At the PET-OMat-S (machine-learned potential) level, HgPb2Sn2Te5 (space group Cm) shows a lowest ω_opt(Γ) (< 0 if imaginary) of 19.30 cm-1.